Relaxed structures from a DFT study of the aqueous cleavage of the Si-N bond of SiF3-N(SiH3)2 (a cluster model of silicon nitride) by acid hydrolysis with H3O⁺; 4 further explicit waters

They can include metastable forms and fragments. Learned potentials proposed many of the starting structures.

The reactants' complex (3 F, 17 H, 1 N, 5 O and 3 Si atoms, charge +1, singlet), relaxed in B3LYP-D4 in a continuum of water:
29
pbc="F F F"
F -1.112 0.035 -0.894
Si -1.379 1.031 0.317
F -2.899 1.475 0.099
F -0.515 2.338 0.057
N -1.172 0.368 1.844
Si 0.165 0.729 2.947
Si -2.368 -0.778 2.479
O 0.982 -1.899 -2.76
O -0.07 2.251 -3.142
O 1.707 0.526 -2.373
O 1.656 0.254 0.169
O 0.917 -2.374 -0.025
H 0.802 2.005 2.566
H -0.44 0.842 4.297
H 1.149 -0.374 2.971
H -3.33 -0.09 3.369
H -3.078 -1.377 1.326
H -1.634 -1.812 3.243
H 1.011 1.206 -2.676
H 0.886 -2.181 -1.819
H 0.103 -2.01 -3.155
H 0.21 2.744 -3.93
H -0.215 2.927 -2.46
H 1.384 -0.418 -2.628
H 1.725 0.514 -1.345
H 1.485 -0.719 0.218
H 2.505 0.399 0.613
H 1.478 -3.091 0.311
H 0.047 -2.522 0.381

The products' complex (3 F, 17 H, 1 N, 5 O and 3 Si atoms, charge +1, singlet), relaxed in B3LYP-D4 in a continuum of water:
29
pbc="F F F"
F 0.583 3.753 -0.82
Si -0.298 2.388 -0.995
F 0.943 1.508 -0.219
F -1.527 3.269 -1.765
N -0.735 -0.545 1.367
Si 0.834 -0.326 2.286
Si -2.185 -1.155 2.296
O 3.123 0.086 -1.142
O -1.324 1.905 0.233
O -0.056 1.452 -2.37
O 1.115 -0.818 -2.445
O -0.292 -2.324 -0.833
H 0.743 -1.266 3.424
H 1.934 -0.682 1.378
H 0.858 1.073 2.746
H -2.282 -0.3 3.494
H -3.344 -1.01 1.396
H -1.893 -2.561 2.632
H -1.125 -2.624 -1.234
H 2.546 0.718 -0.667
H -0.99 0.383 0.926
H -2.246 2.19 0.148
H 0.606 0.074 -2.462
H -0.633 1.662 -3.121
H -0.571 -1.189 0.555
H 1.987 -0.59 -1.952
H 3.481 -0.496 -0.453
H 0.585 -1.441 -1.848
H 0.163 -3.137 -0.555

An intermediate (3 F, 17 H, 1 N, 5 O and 3 Si atoms, charge +1, singlet), relaxed in B3LYP-D4 in a continuum of water:
29
pbc="F F F"
F -1.943 1.323 0.722
Si -0.979 0.172 1.496
F 0.16 -0.795 2.283
F -1.726 0.475 2.914
N -1.515 -1.117 0.471
Si -2.726 -0.798 -0.754
Si -0.84 -2.719 0.68
O 2.813 0.351 1.091
O 2.149 -0.773 -1.193
O 0.365 1.229 1.12
O 0.647 0.782 -2.369
O 0.288 2.989 -0.751
H -3.027 -2.081 -1.434
H -2.238 0.147 -1.791
H -3.992 -0.277 -0.187
H 0.608 -2.763 0.343
H -1.535 -3.629 -0.261
H -1.027 -3.251 2.05
H 3.067 -0.267 1.797
H 3.522 1.016 1.047
H 2.449 -0.363 -0.321
H 1.679 -1.599 -0.971
H 1.455 -0.093 -1.692
H 0.292 1.976 0.43
H 1.321 0.912 1.202
H -0.241 0.406 -2.495
H 0.511 1.609 -1.845
H -0.537 3.491 -0.858
H 1.001 3.649 -0.725

An intermediate (3 F, 17 H, 1 N, 5 O and 3 Si atoms, charge +1, singlet), relaxed in B3LYP-D4 in a continuum of water:
29
pbc="F F F"
F -0.205 -2.614 -1.322
Si -0.055 -0.957 -1.328
F 1.562 -1.036 -1.18
F -0.659 -0.864 -2.838
N 0.153 1.022 -1.43
Si 0.966 1.587 -2.953
Si -1.38 1.941 -1.096
O 1.962 1.572 0.875
O 0.084 0.359 2.179
O 0.522 -1.944 3.112
O -1.609 -2.84 1.567
O -0.983 -0.724 0.017
H 1.668 2.844 -2.62
H -0.103 1.829 -3.943
H 1.91 0.553 -3.411
H -2.495 1.212 -1.726
H -1.531 2.084 0.362
H -1.216 3.27 -1.729
H 2.14 2.495 1.12
H 0.805 1.25 -0.651
H 0.902 0.826 1.797
H -0.425 0.054 1.368
H 0.353 -0.535 2.644
H 2.832 1.145 0.822
H 0.366 -2.051 4.063
H -1.551 -3.72 1.161
H -2.477 -2.817 2
H -0.231 -2.397 2.662
H -1.305 -1.544 0.48

An intermediate (3 F, 17 H, 1 N, 5 O and 3 Si atoms, charge +1, singlet), relaxed in B3LYP-D4 in a continuum of water:
29
pbc="F F F"
F 0.83 0.017 0.041
Si -0.391 -1.209 0.24
F -0.146 -1.11 1.867
F -1.655 -2.307 0.508
N 0.526 -2.331 -0.709
Si 0.002 -4.001 -0.795
Si 1.934 -1.785 -1.595
O -1.048 1.95 -1.768
O -1.476 -0.092 -0.418
O -0.415 1.287 3.351
O 0.862 2.237 1.395
O -0.618 3.858 -0.05
H -0.157 -4.604 0.55
H 1.059 -4.764 -1.503
H -1.26 -4.173 -1.556
H 1.627 -0.627 -2.469
H 3.078 -1.439 -0.716
H 2.367 -2.9 -2.474
H -1.205 1.073 -1.191
H -0.245 1.824 -2.307
H -0.881 2.729 -1.138
H 0.926 1.428 0.815
H -2.394 -0.393 -0.501
H -0.412 0.344 3.096
H 0.05 1.33 4.202
H 0.342 1.92 2.246
H 0.297 2.91 0.898
H -0.166 4.649 -0.393
H -1.433 4.18 0.373
